r²SCAN gives YLaK₂O₄ [P2/m] a min. La–1NN distance of 2.427 angstrom and a maximum distance from La to its first-shell neighbors of 2.446 angstrom.
r²SCAN predicts that La4S2TeSeH4 [C2/m] has a min. La–1NN distance of 2.357 angstrom and a maximum distance from La to its first-shell neighbors of 2.410 angstrom.